DFT results

With r2SCAN, we obtain for the 22 non-hydroxyl O atoms (those within 4 Å of the defect) at an O vacancy holding two H (charge +2; as one H on metal and a hydroxyl; the missing O was bonded to 2 In, 1 Ga and 1 Zn; nearest metals Ga at 1.9 Å, Zn at 2.1 Å, In at 2.3 Å, In at 2.5 Å and Zn at 3.3 Å) in non-crystalline InGaZnO4 formed by cooling at 3 kelvin per picosecond (remark: not checked against measurements; a learned potential made the glass; without the cell's charged background, about 0.2 eV higher per unit of positive charge) a mean initial-state O 1s binding-energy shift (relative to the same atoms without the defect) of 0.21 eV.